First-principles data

Task: estimate the r2SCAN-D4//ωB97X-D3(BJ) result for gaseous Mo(CH3S)Cl3 (remark: the singlet is spin-contaminated, so the true gap may be twice this).
Answer: energy of the singlet relative to the triplet 30.5 kJ/mol

Task: estimate the ωB97M-V//ωB97X-D3(BJ) result for gaseous Ni(Me-amd)Cl (Me-amd: N,N'-dimethylacetamidinate) (remark: the singlet is spin-contaminated, so the true gap may be twice this).
Answer: energy of the singlet relative to the triplet 37.9 kJ/mol

Q: What does PW6B95-D3(BJ)//ωB97X-D3(BJ) give for gaseous Mo(CH3O)3Cl (remark: the singlet is spin-contaminated, so the true gap may be twice this)?
A: The energy of the singlet relative to the triplet is 34.4 kJ/mol.

Task: estimate the ωB97M-V//ωB97X-D3(BJ) result for gaseous MoH2Cl2 (remark: the singlet is spin-contaminated, so the true gap may be twice this).
Answer: energy of the singlet relative to the triplet 34.5 kJ/mol